Zr4TiN5 in I4/m, neutral N interstitial, 30-atom cell
functional: BEEF-vdW
density of states within about 0.4 eV of the Fermi level: 0.352 states/eV per atom

Ag2 In1 Zn1(100) slab in No. 139, 8.3 Å film
functional: hybrid DFT (HSE06)
work function: 4.22 eV

SnGe in P63mc
functional: hybrid DFT (HSE06)
calculated band gap: 0.00 eV

In5AlAs6 in Pm, neutral As vacancy (site 3 of 6), 24-atom cell, from the pure elements
functional: DFT (PBEsol)
defect formation energy: 2.26 eV

Nb3Ru4Cu in I4/mmm, (100) surface, 6.6 Å film
functional: HISS
remark: doubtful: it includes the strain energy of another functional's geometry
surface energy: 3.03 J/m2

Mo1 P1 Rh1 in No. 62
functional: DFT (PBEsol)
energy of formation: -0.70 eV/atom

Cu2 La1 Ni1(001) slab in No. 2, 18.0 Å film
functional: r2SCAN+rVV10
work function: 4.07 eV

Ir2 Ni1 in No. 139
functional: DFT (PBEsol)
lattice constant a: 2.680 Å
lattice constant c: 10.78 Å

FePt3 in I4/mmm
functional: DFT (PBEsol)
density of states within about 0.2 eV of the Fermi level: 1.106 states/eV per atom
mean Fermi velocity: 2.777 10⁵ m/s
spin polarisation near the Fermi level: -7.35 %
largest spin moment on one atom: 3.075 μB
experimental value: FePt3 (Cu3Au type, Pm-3m): ordered moment = 3.3 μB (for Fe, 0 K, saturation moment)

Li1 O1 Rb1 in No. 62, As incorporated on the O sublattice, 1 in 8
functional: rVV10
calculated widest gap near the Fermi level: 1.117 eV
calculated gap between filled and empty levels: 0.000 eV

Cr1 Ga6 La2 in No. 225
functional: DFT (PBEsol)
remark: not the ground state
largest spin moment on one atom: 1.890 μB
Poisson's ratio (Hill average): 0.267
longitudinal speed of sound in a polycrystal: 4.384 km/s
transverse speed of sound in a polycrystal: 2.470 km/s
elastic Debye temperature: 304.0 K

Ir1 Mo1 Nb1 Zr1 in No. 216, neutral antisite Nb on the Zr sublattice, 32-atom cell, from the pure elements
functional: hybrid DFT (HSE06)
remark: doubtful: it includes the strain energy of another functional's geometry
defect formation energy: 0.73 eV

Ir1 Mg1 P1 in No. 189
functional: SCAN
density of states within about 0.4 eV of the Fermi level: 0.224 states/eV per atom

Bi2 O2 Sr2 Te3 in No. 12
functional: ωB97X
calculated band gap: 5.60 eV

Ca1 Sn1 Sr1(110) slab in No. 216, 10.9 Å film
functional: WC
ionization energy: 3.23 eV

I6 Nb1 V1 in No. 162, neutral Cu interstitial, 24-atom cell
functional: r2SCAN+D3(BJ)
largest shift of a host atom: 0.067 Å

Ir1 Sc1 Ti1, (001)-oriented slab, about 8 Å thick (on the ordered crystal's own axes), with La for the outermost Sc
functional: hybrid DFT (HSE06)
calculated band gap: 0.00 eV

B2 LaTl(110) slab, 13.9 Å film
functional: r2SCAN+SOC
work function: 3.13 eV

Bi1 In1 O2(10-10) slab in No. 194, 8.7 Å film
functional: DFT (r2SCAN)
surface energy: 0.72 J/m2

Al2 Ge1 Mg1 O6(001) slab in No. 15, 10.0 Å film
functional: HISS
electron affinity: 3.47 eV

Hf3 Mg5(110) slab in No. 123, 6.6 Å film
functional: HSEsol
work function: 3.59 eV

ordered WMo2Al0.5Ga0.5 in No. 47
functional: hybrid DFT (HSE06)
longitudinal speed of sound in a polycrystal: 6.184 km/s
transverse speed of sound in a polycrystal: 3.469 km/s
elastic Debye temperature: 465.9 K

Ir1 Ru1 Sc2(110) slab in No. 225, 9.0 Å film
functional: DFT (r2SCAN)
mean distance to the nearest neighbour: 2.712 Å
distance between the film's outermost nuclei: 6.784 Å
shortest distance between two atoms: 2.663 Å

ordered Si0.5Ge0.5(100) slab in No. 69, 13.7 Å film, hydrogen-capped
functional: HSEsol
electron affinity: 3.64 eV